Calculated properties

NdIr5 (space group P6/mmm); r2SCAN; elastic modulus c11: 345 GPa; elastic modulus c12: 187 GPa; elastic modulus c13: 170 GPa; elastic modulus c33: 506 GPa; elastic modulus c44: 101 GPa
Y5Rh2Zn (space group I4/mcm); r2SCAN; elastic modulus c11: 89.4 GPa; elastic modulus c12: 59.0 GPa; elastic modulus c13: 52.3 GPa; elastic modulus c33: 71.1 GPa; elastic modulus c44: 24.7 GPa; elastic modulus c66: 28.2 GPa
C9H10O2 (space group P21); r²SCAN+rVV10; elastic modulus c46: 2.8 GPa
Ni₃Ge₂ (space group Pmma); r2SCAN; elastic modulus c11: 310 GPa; elastic modulus c12: 109 GPa; elastic modulus c13: 115 GPa; elastic modulus c22: 308 GPa; elastic modulus c23: 129 GPa; elastic modulus c33: 262 GPa
Pd₆AgZn (space group P4/mmm); r2SCAN; elastic modulus c11: 191 GPa; elastic modulus c12: 148 GPa; elastic modulus c13: 155 GPa; elastic modulus c33: 193 GPa; elastic modulus c44: 66.7 GPa; elastic modulus c66: 55.4 GPa
NbWSi₄ (space group C2/m); r2SCAN; elastic modulus c11: 494 GPa; elastic modulus c12: 109 GPa; elastic modulus c13: 74.9 GPa; elastic modulus c22: 326 GPa; elastic modulus c23: 146 GPa; elastic modulus c33: 374 GPa
NaZnSiO₃(OH) (space group P2₁2₁2₁); r2SCAN; elastic modulus c44: 32.4 GPa; elastic modulus c55: 35.7 GPa; elastic modulus c66: 26.6 GPa
Y2CuAl2 (space group C2/m); r2SCAN; elastic modulus c46: 0.1 GPa